DFT results

HfSrP₂O₈ [P3̄m1] by r2SCAN meta-GGA → ΔHf -3.1 eV per atom
VP₂S₆ [R3] by SOGGA11 (remark: doubtful: it includes the strain energy of another functional's geometry) → ΔHf -0.2 eV per atom
HgGaBr4 [P-1] by PET-OMAD-S+D3(BJ) (machine-learned potential) → ΔHf -0.9 eV per atom
Rh7Al [Fm-3m] by r2SCAN meta-GGA → ΔHf -0.3 eV per atom
Pd10CdGaAs2 [Pmmm] by r2SCAN+rVV10 (remark: doubtful: it includes the strain energy of another functional's geometry) → ΔHf -0.5 eV per atom
OsSbP [Pmn2₁] by DFT-LDA (remark: doubtful: it includes the strain energy of another functional's geometry) → ΔHf -0.3 eV per atom
SnPb₄Se₅ [R3̄m] by r2SCAN meta-GGA → ΔHf -0.6 eV per atom
CaMgAuSi2 [I-4m2] by DFT-LDA → ΔHf -0.6 eV per atom
ordered W₀.₅Mo₀.₅Ni [P4/mmm] by HSE06 hybrid DFT (remark: doubtful: it includes the strain energy of another functional's geometry) → ΔHf 0.2 eV per atom
Ni₅TiAs [P4/mmm] by MS2 (remark: doubtful: it includes the strain energy of another functional's geometry) → ΔHf -0.3 eV per atom
As2S2Se [Pnnm] by r2SCAN meta-GGA → ΔHf 0.0 eV per atom
V2ReAl [P42/mmc] by DFT (PBEsol) → ΔHf -0.3 eV per atom
SnV₆Ta₄Si [P3̄m1] by DFT-LDA (remark: doubtful: it includes the strain energy of another functional's geometry) → ΔHf -0.2 eV per atom
Co₂Ru₃Mn [Amm2] by DFT (PBEsol) → ΔHf 0.0 eV per atom
Sn₆AgNi₂ [C2/m] by r2SCAN meta-GGA → ΔHf 0.0 eV per atom
NiRuVSi₃ [R3m] by DFT (PBEsol) → ΔHf -0.4 eV per atom
GaSiGe₂C₃N [Pm] by r2SCAN meta-GGA → ΔHf -0.1 eV per atom
ordered ZrGa₀.₇₅Al₀.₂₅ [Pmm2] by MS-B86bl → ΔHf -0.6 eV per atom
Cs2Ag3I2Br3 [C2/m] by HSE06 hybrid DFT → ΔHf -1.1 eV per atom
ZrTiPt10P2 [I4/mmm] by r2SCAN meta-GGA → ΔHf -0.8 eV per atom
Zr₂GeAsTe₂ [P4̄m2] by rev-vdW-DF2 → ΔHf -0.9 eV per atom
SnAl₂N [P6₃/mmc] by DFT (PBEsol) → ΔHf -0.3 eV per atom
Cs₂TeAt₆ [I4/mmm] by OFR2 (remark: doubtful: it includes the strain energy of another functional's geometry) → ΔHf -1.0 eV per atom
SnHgSe [P3m1] by DFT-LDA (remark: doubtful: it includes the strain energy of another functional's geometry) → ΔHf -0.2 eV per atom
Ga8N3As4Sb [P3m1] by MACE-MPA-0 (machine-learned potential) → ΔHf -0.1 eV per atom
RuLiO₃ [R3̄c] by WC (remark: doubtful: it includes the strain energy of another functional's geometry) → ΔHf -1.5 eV per atom
In₄HgSb₄S [R3m] by r2SCAN meta-GGA → ΔHf -0.2 eV per atom
Zr2NbSe3Te3 [P3m1] by rev-vdW-DF2 → ΔHf -0.9 eV per atom
C₂H₈NO₂P [P2₁/c] by r2SCAN+D3(BJ)-ATM → ΔHf -0.7 eV per atom
BeSnPAs [Cc] by SCAN (remark: doubtful: it includes the strain energy of another functional's geometry) → ΔHf -0.2 eV per atom
Ga₃Ag₄MgSr₂ [P4̄m2] by DFT (PBEsol) → ΔHf -0.3 eV per atom
IrLa₂Ge [P2₁/m] by DFT (PBEsol) → ΔHf -0.8 eV per atom